Q: What does binary-encounter-Bethe (BEB) theory on G0W0 levels//ωB97X-D3(BJ) give for gaseous PH2Et (name: ethylphosphine) (remark: not checked against measurements)?
A: The electron-impact ionisation rate coefficient for Maxwellian electrons at kT = 2 eV is 2.9e-16 m³/s, the electron-impact ionisation rate coefficient for Maxwellian electrons at kT = 3 eV is 2.3e-15 m³/s, the electron-impact ionisation rate coefficient for Maxwellian electrons at kT = 5 eV is 1.5e-14 m³/s and the electron-impact ionisation rate coefficient for Maxwellian electrons at kT = 10 eV is 7.8e-14 m³/s.

Q: What does binary-encounter-Bethe (BEB) theory on G0W0 levels//ωB97X-D3(BJ) give for gaseous InMe2(SiH3) (name: dimethyl(silyl)indium) (remark: not checked against measurements)?
A: The electron-impact ionisation rate coefficient for Maxwellian electrons at kT = 2 eV is 5.8e-16 m³/s, the electron-impact ionisation rate coefficient for Maxwellian electrons at kT = 3 eV is 4.3e-15 m³/s, the electron-impact ionisation rate coefficient for Maxwellian electrons at kT = 5 eV is 2.6e-14 m³/s and the electron-impact ionisation rate coefficient for Maxwellian electrons at kT = 10 eV is 1.2e-13 m³/s.

Task: estimate the binary-encounter-Bethe (BEB) theory on G0W0 levels//ωB97X-D3(BJ) result for gaseous PHMe2 (name: dimethylphosphine) (remark: not checked against measurements).
Answer: electron-impact ionisation rate coefficient for Maxwellian electrons at kT = 2 eV 3.5e-16 m³/s, electron-impact ionisation rate coefficient for Maxwellian electrons at kT = 3 eV 2.6e-15 m³/s, electron-impact ionisation rate coefficient for Maxwellian electrons at kT = 5 eV 1.6e-14 m³/s and electron-impact ionisation rate coefficient for Maxwellian electrons at kT = 10 eV 8e-14 m³/s

Q: What does binary-encounter-Bethe (BEB) theory on G0W0 levels//ωB97X-D3(BJ) give for gaseous As(vinyl)2 (name: divinylarsenic) (remark: not checked against measurements)?
A: The electron-impact ionisation rate coefficient for Maxwellian electrons at kT = 2 eV is 7.7e-16 m³/s, the electron-impact ionisation rate coefficient for Maxwellian electrons at kT = 3 eV is 4.8e-15 m³/s, the electron-impact ionisation rate coefficient for Maxwellian electrons at kT = 5 eV is 2.6e-14 m³/s and the electron-impact ionisation rate coefficient for Maxwellian electrons at kT = 10 eV is 1.2e-13 m³/s.

Q: What does binary-encounter-Bethe (BEB) theory on G0W0 levels//ωB97X-D3(BJ) give for gaseous PH (name: phosphorus monohydride) (remark: not checked against measurements)?
A: The electron-impact ionisation rate coefficient for Maxwellian electrons at kT = 2 eV is 1.8e-16 m³/s, the electron-impact ionisation rate coefficient for Maxwellian electrons at kT = 3 eV is 1.4e-15 m³/s, the electron-impact ionisation rate coefficient for Maxwellian electrons at kT = 5 eV is 8.3e-15 m³/s and the electron-impact ionisation rate coefficient for Maxwellian electrons at kT = 10 eV is 3.8e-14 m³/s.

Q: What does binary-encounter-Bethe (BEB) theory on G0W0 levels//ωB97X-D3(BJ) give for gaseous C2N2 (name: cyanogen) (remark: not checked against measurements)?
A: The electron-impact ionisation rate coefficient for Maxwellian electrons at kT = 2 eV is 3.2e-17 m³/s, the electron-impact ionisation rate coefficient for Maxwellian electrons at kT = 3 eV is 4.6e-16 m³/s, the electron-impact ionisation rate coefficient for Maxwellian electrons at kT = 5 eV is 4.5e-15 m³/s and the electron-impact ionisation rate coefficient for Maxwellian electrons at kT = 10 eV is 3.1e-14 m³/s.

Task: estimate the binary-encounter-Bethe (BEB) theory on Hartree-Fock orbitals with an ωB97M-V threshold result for gaseous Ru(allyl)2(CO)2 (name: bis(allyl)dicarbonylruthenium) (remark: not checked against measurements).
Answer: electron-impact ionisation rate coefficient for Maxwellian electrons at kT = 2 eV 8.4e-16 m³/s

Task: estimate the binary-encounter-Bethe (BEB) theory on Hartree-Fock orbitals with an ωB97M-V threshold result for gaseous Pt(OH)(dmap) (name: (1-dimethylamino-2-propoxo)(hydroxo)platinum) (remark: not checked against measurements).
Answer: electron-impact ionisation rate coefficient for Maxwellian electrons at kT = 2 eV 6.4e-16 m³/s, electron-impact ionisation rate coefficient for Maxwellian electrons at kT = 3 eV 4.5e-15 m³/s, electron-impact ionisation rate coefficient for Maxwellian electrons at kT = 5 eV 2.8e-14 m³/s and electron-impact ionisation rate coefficient for Maxwellian electrons at kT = 10 eV 1.5e-13 m³/s

Q: What does binary-encounter-Bethe (BEB) theory on G0W0 levels//ωB97X-D3(BJ) give for gaseous ZnEt2(AsH3) (name: (arsine)diethylzinc) (remark: not checked against measurements)?
A: The electron-impact ionisation rate coefficient for Maxwellian electrons at kT = 2 eV is 6.8e-16 m³/s, the electron-impact ionisation rate coefficient for Maxwellian electrons at kT = 3 eV is 5e-15 m³/s, the electron-impact ionisation rate coefficient for Maxwellian electrons at kT = 5 eV is 3.1e-14 m³/s and the electron-impact ionisation rate coefficient for Maxwellian electrons at kT = 10 eV is 1.5e-13 m³/s.

Task: estimate the binary-encounter-Bethe (BEB) theory on G0W0 levels//ωB97X-D3(BJ) result for gaseous Au(CNMe) (name: (methyl isocyanide)gold) (remark: not checked against measurements).
Answer: electron-impact ionisation rate coefficient for Maxwellian electrons at kT = 2 eV 1.4e-15 m³/s, electron-impact ionisation rate coefficient for Maxwellian electrons at kT = 3 eV 6.7e-15 m³/s, electron-impact ionisation rate coefficient for Maxwellian electrons at kT = 5 eV 3e-14 m³/s and electron-impact ionisation rate coefficient for Maxwellian electrons at kT = 10 eV 1.2e-13 m³/s

Task: estimate the binary-encounter-Bethe (BEB) theory on G0W0 levels//ωB97X-D3(BJ) result for gaseous CHF2CF2CHF2 (name: 1,1,2,2,3,3-hexafluoropropane) (remark: not checked against measurements).
Answer: electron-impact ionisation rate coefficient for Maxwellian electrons at kT = 2 eV 2.7e-17 m³/s, electron-impact ionisation rate coefficient for Maxwellian electrons at kT = 3 eV 4.6e-16 m³/s, electron-impact ionisation rate coefficient for Maxwellian electrons at kT = 5 eV 5.5e-15 m³/s and electron-impact ionisation rate coefficient for Maxwellian electrons at kT = 10 eV 4.7e-14 m³/s

Q: What does binary-encounter-Bethe (BEB) theory on G0W0 levels//ωB97X-D3(BJ) give for gaseous SnCl2(NMe2)2 (name: dichlorobis(dimethylamido)tin) (remark: not checked against measurements)?
A: The electron-impact ionisation rate coefficient for Maxwellian electrons at kT = 2 eV is 6.8e-16 m³/s, the electron-impact ionisation rate coefficient for Maxwellian electrons at kT = 3 eV is 5.5e-15 m³/s, the electron-impact ionisation rate coefficient for Maxwellian electrons at kT = 5 eV is 3.6e-14 m³/s and the electron-impact ionisation rate coefficient for Maxwellian electrons at kT = 10 eV is 1.9e-13 m³/s.

Q: What does binary-encounter-Bethe (BEB) theory on G0W0 levels//ωB97X-D3(BJ) give for gaseous MgBr(OH) (name: bromo(hydroxo)magnesium) (remark: not checked against measurements)?
A: The electron-impact ionisation rate coefficient for Maxwellian electrons at kT = 2 eV is 3e-16 m³/s, the electron-impact ionisation rate coefficient for Maxwellian electrons at kT = 3 eV is 2.5e-15 m³/s, the electron-impact ionisation rate coefficient for Maxwellian electrons at kT = 5 eV is 1.5e-14 m³/s and the electron-impact ionisation rate coefficient for Maxwellian electrons at kT = 10 eV is 7.3e-14 m³/s.

Q: What does binary-encounter-Bethe (BEB) theory on G0W0 levels//ωB97X-D3(BJ) give for gaseous AlFCl (name: chlorofluoroaluminium) (remark: not checked against measurements)?
A: The electron-impact ionisation rate coefficient for Maxwellian electrons at kT = 2 eV is 1.8e-16 m³/s, the electron-impact ionisation rate coefficient for Maxwellian electrons at kT = 3 eV is 1.5e-15 m³/s, the electron-impact ionisation rate coefficient for Maxwellian electrons at kT = 5 eV is 9.8e-15 m³/s and the electron-impact ionisation rate coefficient for Maxwellian electrons at kT = 10 eV is 5.1e-14 m³/s.

Task: estimate the binary-encounter-Bethe (BEB) theory on G0W0 levels//ωB97X-D3(BJ) result for gaseous TaCl5(PMe3) (name: pentachloro(trimethylphosphine)tantalum) (remark: not checked against measurements).
Answer: electron-impact ionisation rate coefficient for Maxwellian electrons at kT = 2 eV 7.7e-16 m³/s, electron-impact ionisation rate coefficient for Maxwellian electrons at kT = 3 eV 7e-15 m³/s, electron-impact ionisation rate coefficient for Maxwellian electrons at kT = 5 eV 4.9e-14 m³/s and electron-impact ionisation rate coefficient for Maxwellian electrons at kT = 10 eV 2.5e-13 m³/s

Task: estimate the binary-encounter-Bethe (BEB) theory on G0W0 levels//ωB97X-D3(BJ) result for gaseous FeI2(CO)2 (name: dicarbonyldiiodoiron) (remark: not checked against measurements; a ground state's spin is unsure).
Answer: electron-impact ionisation rate coefficient for Maxwellian electrons at kT = 2 eV 1e-15 m³/s, electron-impact ionisation rate coefficient for Maxwellian electrons at kT = 3 eV 7e-15 m³/s, electron-impact ionisation rate coefficient for Maxwellian electrons at kT = 5 eV 3.7e-14 m³/s and electron-impact ionisation rate coefficient for Maxwellian electrons at kT = 10 eV 1.6e-13 m³/s